With DFT-HSE06, we obtain for the HfTi$_3$C$_2$N$_2$ (110) surface [No. 99] (8.7 Å thick) (remark: doubtful: it includes the strain energy of another functional's geometry) a specific surface energy of 1.3 J/m2.
With WC, we obtain for the (10-10) surface of Mg3PdAl3Ge2 [P-62m] (17.5 Å film) (remark: doubtful: it includes the strain energy of another functional's geometry) a specific surface energy of 1.0 J/m2.
With MS-B86bl, we obtain for the NiSeS (001) surface [No. 198] (14.2 Å thick) (remark: doubtful: it includes the strain energy of another functional's geometry) a specific surface energy of 0.2 J/m2.
Calculations on the MgO (11-20) surface [No. 186] (8.1 Å thick) with MACE-MPA-0 (machine-learned potential) yield a specific surface energy of 1.4 J/m2. In the lab, MgO (Fm-3m) shows a surface energy of 1.2 J/m² (single crystal, solid-vapour).